| Crystal | Symmetry | System | Theory | Remark | Result |
|---|---|---|---|---|---|
| beryllium monoxide (BeO) | P6_3mc | (11-20) PSF, 1/2[1-101] translation across the fault plane | LDA on r2SCAN geometries | not checked against measurements | planar fault energy 1157 mJ/m² |
| monolayer 1T-SnS2 (free-standing) containing CH_S | - | - | rev-vdW-DF2 | one charge is never the lowest in HSE06 (negative U); such values missed their lab check | (+1/0) CTL above the VBM 0.85 eV; (+1/0) CTL below the CBM 0.64 eV; defect level ε(+1/0) with respect to the vacuum level -6.10 eV; (0/−1) CTL above the VBM 0.60 eV; (0/−1) CTL below the CBM 0.89 eV; defect level ε(0/-1) with respect to the vacuum level -6.35 eV |
| B1 magnesium monoxide | - | substitutional Cu on the Mg site | r2SCAN with HSE06 band edges | less sure for a partly filled d or f shell; the host's gap may be too narrow; this method missed its lab check | (+1/0) CTL above the VBM 1.92 eV; (+1/0) CTL below the CBM 4.62 eV; (0/−1) CTL above the VBM 3.86 eV; (0/−1) CTL below the CBM 2.68 eV |
| perovskite SrTiO3 with 1 Zn for Ti and 2 Nb for Ti in 8 formula units | - | lowest arrangement found, stress-free, space group P1, pseudocubic axes a ≤ b ≤ c, single domain at 0 K and fixed strain | DFT (PBEsol) | the same calculation in r2SCAN+rVV10 missed its lab check; functionals give different space groups; seems to include a switch that may be irreversible; the cell is polar, so this may be a frozen ferroelectric's response; omits the quantum motion that keeps real SrTiO3 non-polar | ΔD/(ε_0 ΔE) along a between E = ±1 MV/cm 196; P(1 MV/cm) − P(0) along a in the stiffer sense 10.66 μC/cm²; energy storage density at 1 MV/cm along the a axis, in the stiffer sense 4.08 J/cm³; induced polarization P_ind (1 MV/cm, E ∥ a, softer sense) 23.87 μC/cm²; a-axis stored energy density U at 1 MV/cm for the softer polarity 3.90 J/cm³ |
| addition MoO2I2(g) + Si2H6(g) → MoO(SiH3O)(SiH3)I2(g) | - | - | PBE0-D3(BJ)//ωB97X-D3(BJ) | not checked against measurements | 298 K activation enthalpy for the singlet channel measured from the separated-reactant asymptote 116.7 kJ/mol |
| Σ51 (1 1 10)[1-10] symmetric tilt grain boundary in bcc Nb | - | - | DFT (PBEsol) | the same calculation in r2SCAN missed its lab check | GBE (grain boundary energy) 0.896 J m⁻² |
| gas-phase reaction ZnCl(NEt2) → ZnCl + NEt2 | - | - | a collision-limit estimate on ωB97M-V//PBE0-D3(BJ) | not checked against measurements; unsure, as CCSD(T) disagrees | upper bound on log10(k∞/s⁻¹) at 200 °C -13.0; upper bound on log10(k∞/s⁻¹) at 300 °C -7.5; upper bound on log10(k∞/s⁻¹) at 400 °C -3.6 |
| α-aluminum(III) oxide | - | interstitial Fe, charge -1, spin 1/2, about C1 symmetry, nucleus: O with 3 Al at 1.73 to 1.87 Å, 2.77 Å from the atom with the most spin | DD-PBE0 on HSE06 geometries | this charge is never the stable one | isotropic part of the ¹⁷O hyperfine tensor 73.5 MHz; ¹⁷O dipolar hyperfine coupling T (A∥ = a_iso + 2T) 4.75 MHz; N↑ − N↓ in the atom's Voronoi cell -0.046 electrons |
| wurtzite zinc monoxide | - | defect pair of a Zn monovacancy and interstitial H, charge state -1, Cs symmetry | PBEsol at r2SCAN's lattice | further local modes may be missing | hydrogen–oxygen bond distance in the defect center 0.996 Å; H···A distance (A = nearest acceptor faced by the defect H, here O) 2.488 Å |
| a-Si3N4 with 4.3 NH2/nm² and 4.3 NH/nm² | - | MoO2Cl2 adsorbed on a full inhibitor layer of benzoic acid (bound by PhCOOH + NH2* → C7H5O2* + NH3; 4.3 per nm²), less one molecule per cell,, 1.16 nm² periodic slab model | r2SCAN+rVV10 | not checked against measurements; one patch of a glass that a learned potential made; the slab has a lower form | molecular adsorption energy, E(surface + molecule) − E(surface) − E(molecule) -0.62 eV |
| gas-phase electron-impact dissociative ionization SnClBr3 + e⁻ → Br⁺ + SnClBr2 + 2e⁻ | - | - | B2GP-PLYP-D3(BJ)//ωB97X-D3(BJ) | not checked against measurements | thermochemical threshold at 0 K 14.62 eV |
| H_O in a-InGaZnO4 (cooling rate 3 K/ps) | - | - | r2SCAN meta-GGA | a learned potential made the glass; not checked against measurements; the RPA puts such levels lower in energy; leaves out sites that trap nothing; some of its traps are shallow in r2SCAN, and may ionise in a larger cell | site-to-site variation (standard deviation) of the +1/-1 defect level 0.23 eV; standard deviation among sites of the charge-state transition level (+1/-1), after any energetically downhill hop in either charge state 0.18 eV |
| NiCl2(10-14) facet | - | ligand transfer Cl* + HCOOH → HCOO* + HCl, which hands HCOO to a top Ni atom (originally bonded to 5 Cl), in-plane supercell area: 1.44 nm2 | r2SCAN+rVV10 | this method missed its lab check on barriers; a lower path may exist | energy barrier from the adsorbed state 1.11 eV; TS energy relative to separated reactants 0.09 eV; backward barrier from the adsorbed product state 0.03 eV; maximum energy climb along the path through desorption, from any state to a later one 1.38 eV |
| non-crystalline SiO2 with 4.1 surface OH groups per square nanometer | - | MoCl5 adsorbed on a full inhibitor layer of (tert-butyl)(dimethylamino)dimethylsilane (bound by SiMe2(tBu)(NMe2) + H* → SiC6H15* + C2H7N; 2.1 per nm²), less one molecule per cell,, in-plane cell area 1.45 nm², pressure of the gas 10 Pa | transition-state theory on r2SCAN+rVV10 | not checked against measurements; one patch of a glass that a learned potential made; the slab has a lower form; with estimated vibrations | lg θ_eq for molecular adsorption at 400 °C, with no reactions considered -7.9 |
| P substituting for Sc at the coincidence interface of Al3Sc(111) with two sheets of graphene | - | most stable site, one solute atom per 0.87 nm², matched at 3:16 surface cells, rotated by 30°, graphene strained by 1.8% and 1.8% | r2SCAN+rVV10 | an idealized interface, with no sites tried inside the graphene | d_min(P-Al) at the P solute 2.30 Å; d_min(P-Sc) at the P solute 2.98 Å; d_min(P-C) at the P solute 3.16 Å; phosphorus solute atomic volume from Voronoi analysis 19.0 Å³ |
| gaseous Al2(dmae)2Cl4 in the saturated vapor over solid Al2(dmae)2Cl4 | - | molecular crystal, space group P21/c, 2 formula units per primitive cell, hypothetical packing copied from the Ga analogue | r2SCAN+rVV10//rev-vdW-DF2 | the same calculation in rev-vdW-DF2 missed its lab check on differences between like compounds; melting and decomposition are ignored | mole fraction at the temperature giving a vapor pressure of 1 Torr 1 |
| Be–Bi pair (neutral atoms, isolated) | - | state: lowest found, energy reference: free atoms | scalar-relativistic MP2 | not checked against measurements | interaction potential at an internuclear distance of 0.3 Å 2208.7 eV; interaction potential at an internuclear distance of 0.35 Å 1516.2 eV; interaction potential at an internuclear distance of 0.4 Å 1072.6 eV; interaction potential at an internuclear distance of 0.45 Å 782.5 eV; interaction potential at an internuclear distance of 0.5 Å 586.5 eV; interaction potential at an internuclear distance of 0.6 Å 347.3 eV |
| zinc-blende cadmium monosulfide | F-43m | substitutional Ta on the Cd site | r2SCAN with HSE06 band edges | spin-orbit coupling matters here, and is left out; less sure for a partly filled d or f shell | (+2/+1) CTL above the VBM 1.49 eV; (+2/+1) CTL below the CBM 0.61 eV |
| reaction CrOCl(g) + e⁻ → CrO⁺(g) + Cl(g) + 2e⁻ | - | - | CCSD(T)//ωB97X-D3(BJ) | not checked against measurements; some of this molecule's thresholds have a large triples correction; spin-contaminated | thermochemical threshold at 0 K 12.61 eV |
| Mg-Ti co-doped wurtzite AlN with 16.7% Mg and 16.7% Ti on the cation sites | - | (0001) film, biaxial strain ε = +1%, one Al32Mg8Ti8N48 quasirandom cell, no domain walls | r2SCAN meta-GGA | not checked against measurements | e33 2.14 C/m2; e31 -0.51 C/m2; e15 -0.15 C/m2; e31,f -1.60 C/m2 |
| β-Ga2O3 | C2/m | P on O's site, threefold (two tetrahedral Ga neighbors) O site, charge +1, P relaxed off the site, no free-carrier scattering, 1e20 defects/cm³, 300 K, relaxation-time approximation | HSE06 (partly with r2SCAN force constants) + T-matrix and Boltzmann transport | the same calculation in r2SCAN missed its lab check on dopants that give free carriers; the defect's scattering is probably a little low | ν at 50% cumulative κ_L 2.0 THz; MFP below which phonons contribute 50% of the lattice thermal conductivity 78 nm |
| dication [ZrF(OH)(H2O)6]²⁺ in water | - | dodecahedral, S = 0 | ωB97M-V/SMD//B3LYP-D4 with 12 explicit outer waters | - | combined IAO charge of all outer-sphere H2O molecules 0.64 e |
| 4H-carborundum | - | defect pair of substitutional N on the C site and interstitial H, C(k) site, total magnetization 0 μ_B (q = +2) and 1 μ_B (q = +1) | r2SCAN + one-dimensional multiphonon theory with HSE06 coupling | a lower electronic state was found; it has rearranged away from the named sites; one charge is never the lowest (negative U); the pair isn't bound at some charges; one vibration describes it poorly; the carrier changes its orbital on the way; such values missed their lab check badly, and real capture can be far faster | direct multiphonon hole capture cross-section at room temperature, charge state +1 3.1e-21 cm² |
| diamond cubic elemental silicon | Fd-3m | defect pair of a substitutional Ge atom and interstitial C, charge 0, Cs symmetry, local vibrational mode: the 2nd highest of 2, mainly a stretch of Si-C | r2SCAN meta-GGA | - | fractional contribution of the defect's carbon atom to the kinetic energy of the mode 0.75; squared amplitude of the normalized mass-weighted eigenvector on a Si atom 1.73 Å from the defect C 0.21; squared amplitude of the normalized mass-weighted eigenvector on a Si atom 1.80 Å from the defect C 0.04; angle between ⟨100⟩ and the displacement of the defect C atom 26 ° |
| a free-standing (110) film of 4 cation layers cut from rutile (P42/mnm) TiO2 | - | 2×1 cell, with 2 × (O replaced by NH) on each face per 38 Å² cell | HSE06 on r2SCAN+rVV10 geometries | not checked against measurements; these methods wrongly put other TiO2 phases below rutile | energy relative to the bulk rutile (P42/mnm) phase and free NH3 and H2O at 0 K 390.3 meV per cation |
| amorphous organosilicate dielectric (SiCOH) with a CH2 bridge fraction of 0.25 (model composition Si32C16O48H32) | - | reaction Si-O + HBr → Si-Br + H-O of one molecule with one Si-O bond, post-reaction configuration for one bond chosen for a low-lying saddle point, originally 1.64 Å long, with target Si attached to 3 O and 1 C and departing O to 2 Si at 135° relative to the bond | r2SCAN+rVV10 | the glass is a bond-switching model | Bader effective charge of the Si being attacked 3.01 e; Bader charge of the leaving oxygen -1.47 e; Bader charge on the Br atom of the molecule -0.70 e; net Bader charge on the transferring H 0.65 e |
| gas-phase reaction Si(OCH3)3(CH2CH2CH3) + SiH(OSiH3)3 → Si(OCH3)2(CH2CH2CH3)(Si(OSiH3)3) + CH3OH | - | second reactant: a molecular model of a hydride; surface modeled: silica | PBE0-D3(BJ)//ωB97X-D3(BJ) | not checked against measurements | Δ_rH(298 K) 115.6 kJ/mol |
| gadolinium-doped wurtzite AlN (8.33% of cation sites) | - | (0001) film, biaxial strain ε = +1%, one Al44Gd4N48 quasirandom cell, no domain walls | r2SCAN meta-GGA | not checked against measurements | elastic constant C11 339 GPa; elastic constant C12 124 GPa; elastic constant C13 109 GPa; elastic constant C33 312 GPa; elastic constant C44 111 GPa |
| gas-phase dissociative electron attachment e⁻ + Mg(NH2)(NEt2) → Mg(NH2)⁻ + NEt2 | - | - | r2SCAN-D4//ωB97X-D3(BJ) | not checked against measurements | thermochemical threshold at 0 K 1.85 eV |
| CHNH2(ads) → CNH2(ads) + H(ads) on HfN(100) with mixed Hf/N termination | - | - | optB88-vdW//rev-vdW-DF2 | not checked against measurements; the program warned about an electronic state | energy of reaction with all species adsorbed separately 0.42 eV |
| In substituting for one Ru atom at a depth of 4.6 Å in Ru(10-10) | - | - | rev-vdW-DF2 | - | perpendicular height of indium measured from the outermost atoms of the clean surface -4.57 Å; Δr(In) relative to the lattice site 0.02 Å; In–Ru nearest-neighbour distance 2.72 Å; Bader charge on In 0.51 e; largest host-lattice atomic displacement u_max 0.09 Å |
| Ti2AlN | P6_3/mmc | Ru diffusing by the vacancy mechanism, substitutional on the Al site, paired with V_Al | RPBE on r2SCAN geometries | the same calculation in r2SCAN missed its lab check | activation energy of diffusion at a fixed vacancy concentration 0.78 eV |